{"formula": "Hacac adsorbed on Al/Cu-terminated θ-CuAl2(101)", "case": "Hacac: acetylacetone (enol)", "xc": "rev-vdW-DF2", "shortest adsorbate-to-substrate O–Al bond distance [Å]": 1.91, "shortest adsorbate-to-substrate C–Al bond distance [Å]": 2.07, "maximum C–C bond distance in the adsorbate [Å]": 1.51, "longest C-O bond length in the adsorbate [Å]": 1.59}